[PBEsol] phenacite-type Ge3N4 (0001) surface, 6.2-Å-thick slab: E_surf = 2.08 J/m^2
[PBE] trirutile Ta2VO6, neutral vacant vanadium site, 36 atoms/cell: average outward relaxation of the first-neighbor shell around the defect = 0.111 Å, largest atomic shift in the host crystal = 0.153 Å
[PBE] monoclinic AlB3N4 in Cm, Si at the N position (site 5 of 8), with 6.25% silicon: a = 10.37 Å, b lattice parameter = 2.733 Å, c-axis lattice parameter = 9.590 Å, average distance from the dopant site to its 4 nearest neighbors = 1.915 Å, relative change in mean atomic volume = 6.017 %
[PBE+D3(BJ)] monoclinic HfSnS2Se2 in P2/m: volume per atom = 23.5 Å³/atom
[r2SCAN] rhombohedral GeSiCSn in R3m: DOS within ~0.2 eV of EF = 0.023 states/eV per atom
[PET-OMat-S (machine-learned potential)] SnMoSe4 in P-6m2, I substituting for Se (next to 3 Mo), 1 in 16 (remark: doubtful: it includes the strain energy of another functional's geometry): substitution energy E_sub = 0.81 eV
[PBE+D3(BJ)] cubic InP (110) surface in F-43m, 10.5-Å-thick slab: E_surf = 0.82 J/m^2; vs experimental value: surface energy = 0.86 J/m² (single crystal, (110) face, indentation bend fracture)
[PBEsol] tetragonal YRu2P2 (100) surface in I4/mmm, 10.0-Å-thick slab: work function Φ = 4.25 eV
[r2SCAN] rhombohedral LaCo2Ge (11-20) surface in R-3m, 4.0-Å-thick slab: E_surf = 1.44 J/m^2
[PET-MAD-S 1.6 (machine-learned potential)] rhombohedral ZrTiCS (11-20) surface in R3m, 5.0-Å-thick slab: E_surf = 2.26 J/m^2
[r2SCAN] cubic Al4As3P in P-43m: calculated density = 3.381 g/cm³, mean nearest-neighbour distance = 2.418 Å, a = 5.632 Å, average nearest-neighbor distance around P (CN = 4) = 2.398 Å, average nearest-neighbor distance around As (CN = 4) = 2.452 Å
[PBE] rhombohedral TaSiC2 in R3m, neutral vacant C site (next to 3 Si and 1 Ta), 28 atoms/cell: DOS within ~0.4 eV of EF = 0.342 states/eV per atom